First-principles data

formula  system  functional  remark  formation plus migration energy for long-range diffusion, from the lowest-energy site, charge state +1 [eV]
a-InGaZnO$_4$ (cooled at 3 K/ps) with interstitial H  E$_F$ at CBM, ½H$_2$ as reference state, 168-atom structure no. 6  HSE06  a learned potential made the glass; the activation energy is too high, to judge by measurements  0.37